Crystal, System, Functional, Remark, Result
a-InGaZnO (In:Ga:Zn = 1:3:6), "Zn atom (neighbours O at 1.87, 2.00, 2.12, 2.18 and 2.33 Å; nearest metal Zn at 2.88 Å; 2.84 Å from the defect) at interstitial H (charge 0; as H on metal; nearest metals Zn at 1.7 Å, Zn at 1.7 Å, Ga at 2.8 Å, Zn at 2.8 Å and Zn at 3.1 Å)", r2SCAN, a learned potential made the glass; the structure isn't a minimum in HSE06; this form is never the stable one in HSE06, net s spin on the atom (in its PAW sphere) -0.001 electrons; net p spin on the atom (in its PAW sphere) -0.001 electrons; net d spin on the atom (in its PAW sphere) 0.003 electrons
amorphous In-Zn oxide (In:Zn = 2:1), "In atom (neighbours O at 2.09, 2.11, 2.16, 2.20 and 2.25 Å; nearest metal In at 3.20 Å; 3.62 Å from the defect) at an O vacancy holding one H (charge 0; as H on metal; the missing O was bonded to 3 In; nearest metals In at 2.0 Å, In at 2.0 Å, In at 2.7 Å, In at 3.4 Å and In at 3.5 Å)", HSE06 on r2SCAN geometries, a learned potential made the glass; it may ionize in a larger cell; this form is never the stable one in HSE06, net s spin on the atom (in its PAW sphere) 0.002 electrons; net p spin on the atom (in its PAW sphere) 0.001 electrons; net d spin on the atom (in its PAW sphere) 0.001 electrons
non-crystalline Ga-Zn oxide of metal composition Ga:Zn = 5:1, "Zn atom (neighbours O at 1.93, 1.97, 2.01, 2.18 and 2.37 Å; nearest metal Ga at 2.95 Å; 4.99 Å from the defect) at an O vacancy holding one H (charge 0; as H on metal; the missing O was bonded to 2 Ga and 1 Zn; nearest metals Ga at 1.9 Å, Ga at 2.0 Å, Zn at 2.3 Å, Ga at 3.2 Å and Ga at 3.3 Å)", r2SCAN, a learned potential made the glass; it may ionize in a larger cell; this form is never the stable one in HSE06, net s spin on the atom (in its PAW sphere) 0.006 electrons; net p spin on the atom (in its PAW sphere) 0.003 electrons; net d spin on the atom (in its PAW sphere) 0.001 electrons
"a-InGaZnO4 (low density, 4.75 g/cc)", "O atom (neighbours Zn at 1.89 Å (which has 4 O), In at 2.07 Å (3 O), In at 2.15 Å (5 O); 2.95 Å from the defect) at an O vacancy holding one H (charge 0; as H on metal; the missing O was bonded to 2 In, 1 Ga and 1 Zn; nearest metals Zn at 2.0 Å, Ga at 2.2 Å, In at 2.6 Å, In at 2.9 Å and Ga at 3.2 Å)", LAK on r2SCAN geometries, a learned potential made the glass; this form is never the stable one in HSE06, net s spin on the atom (in its PAW sphere) 0.008 electrons; net p spin on the atom (in its PAW sphere) 0.080 electrons
a-InGaZnO (In:Ga:Zn = 4:1:1), "O atom (neighbours Zn at 2.05 Å (which has 4 O), Zn at 2.08 Å (4 O), In at 2.17 Å (3 O), In at 2.22 Å (6 O); 3.12 Å from the defect) at an O vacancy (charge +1; the missing O was bonded to 2 In and 1 Ga; nearest metals In at 1.5 Å, Ga at 2.6 Å, In at 2.7 Å, Zn at 3.2 Å and In at 4.7 Å)", LAK on r2SCAN geometries, a learned potential made the glass; this form is never the stable one in HSE06, net s spin on the atom (in its PAW sphere) 0.006 electrons; net p spin on the atom (in its PAW sphere) 0.061 electrons
amorphous In-Ga-Zn oxide (In:Ga:Zn = 1:1:2), "In atom (neighbours O at 2.12, 2.13, 2.15 and 2.28 Å; nearest metal Zn at 3.02 Å; 3.48 Å from the defect) with the most spin in its sphere at an O vacancy holding one H (charge 0; as H on metal; the missing O was bonded to 1 In, 1 Ga and 2 Zn; nearest metals Zn at 1.9 Å, Ga at 2.0 Å, In at 2.1 Å, Zn at 2.3 Å and Zn at 3.4 Å)", LAK on r2SCAN geometries, a learned potential made the glass; it may ionize in a larger cell; this form is never the stable one in HSE06, net s spin on the atom (in its PAW sphere) 0.081 electrons; net p spin on the atom (in its PAW sphere) 0.051 electrons; net d spin on the atom (in its PAW sphere) 0.008 electrons
a-InGaZnO (In:Ga:Zn = 5:1:6), "In atom (neighbours O at 2.04, 2.05, 2.16, 2.33, 2.40 and 2.56 Å; nearest metal Ga at 2.96 Å; 2.49 Å from the defect) at interstitial H (charge 0; as H on metal; nearest metals Zn at 1.7 Å, In at 2.3 Å, In at 2.5 Å, In at 3.1 Å and Zn at 3.2 Å)", HSE06 on r2SCAN geometries, a learned potential made the glass; the structure isn't a minimum in HSE06; this form is never the stable one in HSE06, net s spin on the atom (in its PAW sphere) -0.003 electrons; net p spin on the atom (in its PAW sphere) -0.003 electrons; net d spin on the atom (in its PAW sphere) 0.001 electrons
amorphous In-Ga-Zn oxide (In:Ga:Zn = 2:3:1), "Ga atom (neighbours O at 1.84, 1.86 and 1.92 Å; nearest metal In at 2.90 Å; 1.9 Å from the defect) with the most spin in its sphere at an O vacancy holding one H (charge 0; as H on metal; the missing O was bonded to 1 In and 2 Ga; nearest metals In at 1.8 Å, Ga at 1.9 Å, Ga at 2.4 Å, Zn at 2.8 Å and In at 3.0 Å)", LAK on r2SCAN geometries, a learned potential made the glass; this form is never the stable one in HSE06, net s spin on the atom (in its PAW sphere) 0.089 electrons; net p spin on the atom (in its PAW sphere) 0.090 electrons; net d spin on the atom (in its PAW sphere) 0.006 electrons
a-InGaZnO (In:Ga:Zn = 3:1:2), "O atom (neighbours Zn at 1.95 Å (which has 3 O), In at 2.17 Å (6 O), In at 2.20 Å (6 O), In at 2.23 Å (6 O); 2.58 Å from the defect) at interstitial H (charge 0; as H on metal; nearest metals Zn at 1.7 Å, Zn at 1.8 Å, Zn at 3.0 Å, In at 3.6 Å and In at 3.7 Å)", LAK on r2SCAN geometries, a learned potential made the glass; the structure isn't a minimum in HSE06; this form is never the stable one in HSE06, net s spin on the atom (in its PAW sphere) 0.003 electrons; net p spin on the atom (in its PAW sphere) 0.101 electrons
a-InGaZnO (In:Ga:Zn = 2:1:2), "Zn atom (neighbours O at 1.90 and 1.98 Å; H at 1.61 Å; nearest metal In at 2.82 Å; 1.61 Å from the defect) at an O vacancy holding one H (charge 0; as H on metal; the missing O was bonded to 2 In and 1 Zn; nearest metals Zn at 1.8 Å, In at 2.1 Å, In at 2.4 Å, Zn at 2.9 Å and Ga at 3.6 Å)", r2SCAN, a learned potential made the glass; this form is never the stable one in HSE06, net s spin on the atom (in its PAW sphere) 0.029 electrons; net p spin on the atom (in its PAW sphere) 0.057 electrons; net d spin on the atom (in its PAW sphere) 0.010 electrons
non-crystalline Ga-Zn oxide of metal composition Ga:Zn = 1:2, "O atom (neighbours Ga at 1.87 Å (which has 3 O), Zn at 1.94 Å (4 O), Zn at 1.95 Å (3 O); 2.6 Å from the defect) at an O vacancy holding one H (charge 0; as H on metal; the missing O was bonded to 2 Ga and 1 Zn; nearest metals Zn at 1.9 Å, Ga at 2.0 Å, Ga at 2.0 Å, Zn at 2.5 Å and Ga at 3.3 Å)", r2SCAN, a learned potential made the glass; it may ionize in a larger cell; this form is never the stable one in HSE06, net s spin on the atom (in its PAW sphere) 0.005 electrons; net p spin on the atom (in its PAW sphere) 0.051 electrons
amorphous In-Ga-Zn oxide (In:Ga:Zn = 2:2:1), "O atom (neighbours Ga at 1.88 Å (which has 4 O), Ga at 1.90 Å (5 O), Zn at 2.03 Å (5 O); H at 2.10 Å; 2.1 Å from the defect) at interstitial H (charge 0; as H on metal; nearest metals Zn at 1.7 Å, Ga at 1.9 Å, In at 2.9 Å, Ga at 3.1 Å and In at 3.1 Å)", HSE06 on r2SCAN geometries, a learned potential made the glass; the structure isn't a minimum in HSE06; this form is never the stable one in HSE06, net s spin on the atom (in its PAW sphere) 0.007 electrons; net p spin on the atom (in its PAW sphere) 0.144 electrons
non-crystalline In-Ga oxide of metal composition In:Ga = 1:1, "O atom (neighbours Ga at 1.91 Å (which has 5 O), In at 2.10 Å (4 O), In at 2.22 Å (6 O), In at 2.31 Å (6 O); 3.32 Å from the defect) at an O vacancy (charge +1; the missing O was bonded to 1 In and 2 Ga; nearest metals Ga at 1.7 Å, In at 1.9 Å, Ga at 2.6 Å, Ga at 3.3 Å and In at 3.4 Å)", HSE06 on r2SCAN geometries, a learned potential made the glass; this form is never the stable one in HSE06, net s spin on the atom (in its PAW sphere) 0.003 electrons; net p spin on the atom (in its PAW sphere) 0.051 electrons
non-crystalline In-Ga oxide of metal composition In:Ga = 1:5, "Ga atom (neighbours O at 1.83, 1.86, 2.02 and 2.10 Å; nearest metal Ga at 2.97 Å; 3.67 Å from the defect) at an O vacancy (charge +1; the missing O was bonded to 3 Ga; nearest metals Ga at 1.8 Å, Ga at 1.8 Å, Ga at 2.0 Å, Ga at 3.3 Å and Ga at 3.5 Å)", r2SCAN, a learned potential made the glass; this form is never the stable one in HSE06, net s spin on the atom (in its PAW sphere) 0.010 electrons; net p spin on the atom (in its PAW sphere) 0.008 electrons; net d spin on the atom (in its PAW sphere) 0.001 electrons
non-crystalline In-Zn oxide of metal composition In:Zn = 1:2, "O atom (neighbours Zn at 1.94 Å (which has 5 O), In at 2.06 Å (5 O), In at 2.17 Å (4 O), Zn at 2.29 Å (5 O); 3.17 Å from the defect) at an O vacancy (charge +1; the missing O was bonded to 2 In and 2 Zn; nearest metals In at 1.7 Å, Zn at 2.2 Å, Zn at 2.5 Å, In at 2.6 Å and Zn at 2.9 Å)", LAK on r2SCAN geometries, a learned potential made the glass; it may ionize in a larger cell; this form is never the stable one in HSE06, net s spin on the atom (in its PAW sphere) 0.005 electrons; net p spin on the atom (in its PAW sphere) 0.081 electrons
non-crystalline In-Zn oxide of metal composition In:Zn = 1:1, "In atom (neighbours O at 2.08, 2.15, 2.16, 2.20, 2.23 and 2.28 Å; nearest metal In at 3.18 Å; 4.67 Å from the defect) at an O vacancy (charge +1; the missing O was bonded to 1 In and 3 Zn; nearest metals In at 1.8 Å, Zn at 1.9 Å, Zn at 2.2 Å, Zn at 2.6 Å and Zn at 3.3 Å)", LAK on r2SCAN geometries, a learned potential made the glass; it may ionize in a larger cell; this form is never the stable one in HSE06, net s spin on the atom (in its PAW sphere) 0.003 electrons; net p spin on the atom (in its PAW sphere) 0.003 electrons; net d spin on the atom (in its PAW sphere) 0.001 electrons
amorphous Ga2O3, "Ga atom (neighbours O at 1.85, 1.86, 1.89 and 1.89 Å; nearest metal Ga at 2.95 Å; 2.96 Å from the defect) at interstitial H (charge 0; as H on metal; nearest metals Ga at 1.8 Å, Ga at 1.9 Å, Ga at 2.4 Å, Ga at 2.9 Å and Ga at 3.0 Å)", r2SCAN, a learned potential made the glass; the structure isn't a minimum in HSE06; this form is never the stable one in HSE06, net s spin on the atom (in its PAW sphere) 0.002 electrons; net p spin on the atom (in its PAW sphere) 0.003 electrons; net d spin on the atom (in its PAW sphere) 0.003 electrons
a-InGaZnO (In:Ga:Zn = 1:4:1), "In atom (neighbours O at 2.09, 2.13, 2.15, 2.20 and 2.28 Å; nearest metal Zn at 3.10 Å; 7.05 Å from the defect) at an O vacancy holding one H (charge 0; as H on metal; the missing O was bonded to 1 In and 3 Ga; nearest metals Ga at 1.8 Å, Ga at 2.0 Å, Ga at 2.4 Å, In at 2.5 Å and Ga at 3.3 Å)", HSE06 on r2SCAN geometries, a learned potential made the glass; this form is never the stable one in HSE06, net s spin on the atom (in its PAW sphere) 0.005 electrons; net p spin on the atom (in its PAW sphere) 0.003 electrons; net d spin on the atom (in its PAW sphere) 0.000 electrons
amorphous In-Ga-Zn oxide (In:Ga:Zn = 1:2:1), "O atom (neighbours Ga at 1.92 Å (which has 4 O), Ga at 1.94 Å (4 O), In at 2.34 Å (5 O), In at 2.38 Å (6 O); 3.14 Å from the defect) at an O vacancy holding two H (charge +1; as H2; the missing O was bonded to 1 In, 1 Ga and 1 Zn; nearest metals Ga at 2.0 Å, Zn at 2.0 Å, In at 2.9 Å, Ga at 3.1 Å and Ga at 3.2 Å)", HSE06 on r2SCAN geometries, a learned potential made the glass; this form is never the stable one in HSE06, net s spin on the atom (in its PAW sphere) 0.004 electrons; net p spin on the atom (in its PAW sphere) 0.045 electrons
a-InGaZnO (In:Ga:Zn = 2:1:1), "O atom (neighbours Ga at 1.91 Å (which has 4 O), Zn at 1.99 Å (4 O), Zn at 2.09 Å (4 O), In at 2.24 Å (5 O); 2.89 Å from the defect) at an O vacancy (charge +1; the missing O was bonded to 2 In and 2 Zn; nearest metals Zn at 2.2 Å, In at 2.2 Å, In at 2.3 Å, Zn at 2.5 Å and Zn at 3.5 Å)", LAK on r2SCAN geometries, a learned potential made the glass; it may ionize in a larger cell; this form is never the stable one in HSE06, net s spin on the atom (in its PAW sphere) 0.006 electrons; net p spin on the atom (in its PAW sphere) 0.034 electrons
a-InGaZnO (In:Ga:Zn = 5:1:3), "Ga atom (neighbours O at 1.82, 1.83 and 1.86 Å; nearest metal Zn at 2.84 Å; 1.65 Å from the defect) with the most spin in its sphere at an O vacancy (charge +1; the missing O was bonded to 1 In, 1 Ga and 1 Zn; nearest metals Ga at 1.6 Å, Zn at 1.7 Å, In at 2.3 Å, Zn at 3.4 Å and In at 3.5 Å)", HSE06 on r2SCAN geometries, a learned potential made the glass; it may ionize in a larger cell; this form is never the stable one in HSE06, net s spin on the atom (in its PAW sphere) 0.065 electrons; net p spin on the atom (in its PAW sphere) 0.094 electrons; net d spin on the atom (in its PAW sphere) 0.015 electrons
non-crystalline In-Zn oxide of metal composition In:Zn = 5:1, "O atom (neighbours In at 2.14 Å (which has 5 O), In at 2.23 Å (6 O), In at 2.27 Å (6 O), In at 2.34 Å (4 O); 4.75 Å from the defect) at an O vacancy holding one H (charge 0; as H on metal; the missing O was bonded to 3 In and 1 Zn; nearest metals Zn at 2.1 Å, In at 2.1 Å, In at 2.2 Å, In at 2.4 Å and In at 3.4 Å)", r2SCAN, a learned potential made the glass; it may ionize in a larger cell; this form is never the stable one in HSE06, net s spin on the atom (in its PAW sphere) 0.006 electrons; net p spin on the atom (in its PAW sphere) 0.049 electrons
non-crystalline In-Zn oxide of metal composition In:Zn = 1:5, "In atom (neighbours O at 2.06, 2.15, 2.17, 2.19 and 2.29 Å; nearest metal Zn at 3.02 Å; 5.62 Å from the defect) at an O vacancy (charge +1; the missing O was bonded to 1 In and 3 Zn; nearest metals Zn at 1.7 Å, Zn at 2.3 Å, Zn at 2.4 Å, In at 2.6 Å and Zn at 3.3 Å)", LAK on r2SCAN geometries, a learned potential made the glass; this form is never the stable one in HSE06, net s spin on the atom (in its PAW sphere) 0.003 electrons; net p spin on the atom (in its PAW sphere) 0.002 electrons; net d spin on the atom (in its PAW sphere) 0.000 electrons
a-InGaZnO (In:Ga:Zn = 2:1:3), "In atom (neighbours O at 2.10, 2.15, 2.16, 2.24, 2.25 and 2.61 Å; nearest metal Zn at 3.07 Å; 4.89 Å from the defect) at an O vacancy (charge +1; the missing O was bonded to 1 In and 2 Zn; nearest metals In at 1.4 Å, Zn at 2.5 Å, Zn at 2.8 Å, In at 3.0 Å and Zn at 3.2 Å)", r2SCAN, a learned potential made the glass; this form is never the stable one in HSE06, net s spin on the atom (in its PAW sphere) 0.002 electrons; net p spin on the atom (in its PAW sphere) 0.001 electrons; net d spin on the atom (in its PAW sphere) 0.000 electrons
a-InGaZnO (In:Ga:Zn = 3:1:1), "O atom (neighbours Ga at 2.11 Å (which has 5 O), In at 2.16 Å (6 O), In at 2.17 Å (6 O), In at 2.28 Å (4 O); 3.07 Å from the defect) at an O vacancy (charge +1; the missing O was bonded to 4 In; nearest metals In at 2.1 Å, In at 2.2 Å, In at 2.6 Å, In at 2.6 Å and In at 3.7 Å)", LAK on r2SCAN geometries, a learned potential made the glass; the structure isn't a minimum in HSE06; it may ionize in a larger cell; this form is never the stable one in HSE06, net s spin on the atom (in its PAW sphere) 0.007 electrons; net p spin on the atom (in its PAW sphere) 0.047 electrons
non-crystalline Ga-Zn oxide of metal composition Ga:Zn = 1:5, "O atom (neighbours Ga at 1.85 Å (which has 3 O), Ga at 1.88 Å (4 O), Zn at 1.93 Å (4 O); 3.45 Å from the defect) at an O vacancy (charge +1; the missing O was bonded to 1 Ga and 2 Zn; nearest metals Ga at 1.8 Å, Zn at 2.0 Å, Zn at 2.7 Å, Zn at 2.8 Å and Zn at 2.8 Å)", HSE06 on r2SCAN geometries, a learned potential made the glass; this form is never the stable one in HSE06, net s spin on the atom (in its PAW sphere) 0.005 electrons; net p spin on the atom (in its PAW sphere) 0.044 electrons
a-InGaZnO (In:Ga:Zn = 1:1:4), "H atom (neighbours Zn at 1.57 Å (which has 3 O), In at 1.95 Å (4 O); nearest O at 2.34 and 2.54 Å) at an O vacancy holding one H (charge 0; as H on metal; the missing O was bonded to 2 In and 2 Zn; nearest metals In at 1.9 Å, In at 2.2 Å, Zn at 2.3 Å, Zn at 2.5 Å and In at 3.5 Å)", r2SCAN, a learned potential made the glass; it may ionize in a larger cell; this form is never the stable one in HSE06, net s spin on the atom (in its PAW sphere) 0.002 electrons
amorphous Ga-Zn oxide (Ga:Zn = 1:1), "Ga atom (neighbours O at 1.80, 1.82 and 1.84 Å; nearest metal Zn at 2.77 Å; 1.89 Å from the defect) with the most spin in its sphere at an O vacancy (charge +1; the missing O was bonded to 2 Ga and 2 Zn; nearest metals Ga at 1.9 Å, Zn at 1.9 Å, Zn at 2.5 Å, Zn at 3.0 Å and Ga at 3.1 Å)", r2SCAN, a learned potential made the glass; this form is never the stable one in HSE06, net s spin on the atom (in its PAW sphere) 0.050 electrons; net p spin on the atom (in its PAW sphere) 0.062 electrons; net d spin on the atom (in its PAW sphere) 0.016 electrons
amorphous In-Ga-Zn oxide (In:Ga:Zn = 1:3:2), "In atom (neighbours O at 2.05, 2.09, 2.10, 2.15 and 2.32 Å; nearest metal In at 3.20 Å; 4.94 Å from the defect) at an O vacancy (charge +1; the missing O was bonded to 2 Ga and 1 Zn; nearest metals Ga at 1.8 Å, Ga at 1.8 Å, Zn at 2.1 Å, Ga at 2.9 Å and Zn at 3.5 Å)", LAK on r2SCAN geometries, a learned potential made the glass; this form is never the stable one in HSE06, net s spin on the atom (in its PAW sphere) 0.001 electrons; net p spin on the atom (in its PAW sphere) 0.001 electrons; net d spin on the atom (in its PAW sphere) 0.000 electrons